Simulation summary

compound & space group & case & functional & remark & result \\
\hline
I transfer from adsorbed SiF$_{2}$I$_{2}$ to the Mo/Si-terminated tetragonal MoSi$_{2}$(110) surface to give SiF$_{2}$I* and I* & - & - & rev-vdW-DF2 & not checked against measurements & reaction energy (each species adsorbed separately) -0.97 eV \\
polar orthorhombic (Pca21) Hf0.5Zr0.5O2 with Ba on 6.25% of the cation sites and Nb on 12.5% of the cation sites & - & stress-free, one quasi-random Hf13Zr13Nb4Ba2O64 cell, single domain, axis 1 the long one and 3 along the polarization as counted from fluorite & r2SCAN meta-GGA & not checked against measurements & elastic constant C11 271 GPa; elastic constant C22 330 GPa; elastic constant C33 317 GPa; elastic constant C23 107 GPa; elastic constant C13 74 GPa; elastic constant C12 101 GPa \\
a bilayer of GaSe-type GaInS2 (S-Ga-In-S from the bottom) on GaSe-type GaInS2 (S-In-Ga-S from the bottom) in AbbA CbbC stacking & - & sites lettered from the bottom, anions in capitals & DFT-LDA & not checked against measurements & energy relative to AbbA BaaB stacking -3.09 meV per unit cell; interlayer spacing between the facing atomic planes 2.865 Å; interlayer shear mode of rigid layers 18.9 cm-1; interlayer breathing mode of rigid layers 26.8 cm-1 \\
GaAs(100)-(2×2), ending in As-S pairs & - & recoil ejection of Ga from the surface, kick along the outward normal to the Ga atom, which has 3 Ga-As and 1 Ga-S bonds to the surface and lies 1.50 Å below the highest atom, 1.28 nm² cell at 0 K & r²SCAN molecular dynamics & not checked against measurements; it probably has to squeeze past another atom; a weaker kick sends it skimming sideways, and might free it in the end; from the kinematics of one elastic head-on hit from behind, so not a sputtering threshold & minimum He ion energy to give the threshold recoil 43.8 eV; minimum Ne ion energy to give the threshold recoil 12.9 eV; minimum Ar ion energy to give the threshold recoil 9.70 eV; minimum Kr ion energy to give the threshold recoil 9.07 eV; minimum Xe ion energy to give the threshold recoil 9.92 eV; minimum electron energy to give the threshold recoil 233 keV \\
adsorbed cyclo-C(O)CHCH$_{2}$CHCHCHCHCH on the (100) surface of rhodium & - & - & rev-vdW-DF2 & - & net Bader charge on the adsorbate -0.57 e; work function change on adsorption (one adsorbate per 1.16 nm²) -0.93 eV; highest harmonic wavenumber of the adsorbate 3030 cm-1 \\
monoclinic ZrO$_{2}$ & - & C$_{\mathrm{O}}$–N$_{\mathrm{O}}$, charge 0, spin 1/2, on the O site with 4 Zr at a mean 2.21 Å and the O site with 3 Zr at a mean 2.09 Å, about C1 symmetry, nucleus: C with 1 N at 1.41 Å and 4 Zr at 2.13 to 2.46 Å, part of the defect, 1.41 Å from the atom with the most spin & r²SCAN on HSE06 geometries & this charge is never the stable one & net spin on the atom (in its Voronoi cell) 0.354 electrons \\
wurtzite ZnO & P63mc & N on O's site next to interstitial Li, charge +1, spin 1/2, about Cs symmetry, nucleus: O with 1 Li at 1.92 Å and 4 Zn at 2.02 to 2.08 Å, 3.03 Å from the atom with the most spin, mean of 2 alike & HSE06 hybrid DFT & - & isotropic ¹⁷O hyperfine coupling a -6.39 MHz; axial ¹⁷O hyperfine coupling b (A∥ = a + 2b) -3.73 MHz; quadrupole coupling eQVzz/h of ¹⁷O 0.34 MHz; field-gradient asymmetry η 0.07; net spin on the atom (in its Voronoi cell) 0.020 electrons; net s spin on the atom (in its PAW sphere) 0.001 electrons \\
amorphous form of In$_{2}$O$_{3}$ & - & O atom (bonded to 4 In; 3.86 Å from the defect) at an O vacancy (charge +2; the missing O was bonded to 3 In; nearest metals In at 2.3 Å, In at 2.3 Å, In at 2.6 Å, In at 3.0 Å and In at 3.5 Å) & HSE06 on r²SCAN geometries & such values missed their lab check; a learned potential made the glass; includes a lasting rearrangement of the glass & quadrupole coupling C_Q of ¹⁷O -2.86 MHz \\